Hf4AlGaS in P-1, triclinic by SCAN+rVV10 => electronic density of states near the Fermi level (within about 0.4 eV) 0.577 states/eV per atom
Ge6SnSe8 in R-3, sheet, 1 layer by r2SCAN+rVV10 => VBM depth below vacuum 5.64 eV
Co4Ni in I4/m by DFT-LDA => electronic density of states near the Fermi level (within about 0.4 eV) 1.254 states/eV per atom, spin polarization near EF -51.61 %, largest atomic spin magnetic moment 1.618 μ_B
Sr2MgAu3Ga4 in P-4m2, tetragonal, neutral native Mg interstitial, 30-atom simulation cell by HISS => electronic density of states near the Fermi level (within about 0.4 eV) 0.374 states/eV per atom
Ag2In2STe2Se in C2, monoclinic by DFT-LDA (remark: doubtful: it includes the strain energy of another functional's geometry) => formation energy referenced to the C2 phases of Ag2In2STe3 and Ag2In2SSe3 11.43 meV per atom
Ga6PAs2Sb3 in Cm, monoclinic, neutral missing Ga atom (next to 2 As and 2 Sb), 36-atom simulation cell by r2SCAN meta-GGA => calculated maximum gap around the Fermi energy 0.200 eV, calculated occupied-unoccupied gap 0.000 eV
KNaCu2Te2 in P-3m1, trigonal, (11-20) surface plane, 8.8 Å thin film by DFT-LDA => VBM depth below vacuum 4.46 eV
La5As4Sb in C2/m, monoclinic by r2SCAN meta-GGA (remark: doubtful: it includes the strain energy of another functional's geometry) => formation energy per atom -1.77 eV/atom